Computed values

HfF₄(100) slab with one more HfF₄ unit, reaction Hf* + 4 F* + Al(CH3)3(g) → HfF3(CH3)(g) + AlF(CH3)2(g) at the added Hf atom (originally bonded to 6 F), surface unit cell of 1.52 nm²; HSE06-D3(BJ)//r²SCAN+rVV10 (remark: r2SCAN+rVV10 missed its lab check on which materials etch); overall reaction energy per atom removed 1.80 eV
O₂ on bare beta-Si₃N₄(0001), coverage 0.67 per nm², reacted: split into O (on N and Si) and O (on Si), 1 O-O bond opened; HSE06-D3//r²SCAN+rVV10 (remark: not checked against measurements; the surface is metastable, as it has a lower form; other products may be lower); reactive adsorption energy from the gas (negative if exothermic) -2.45 eV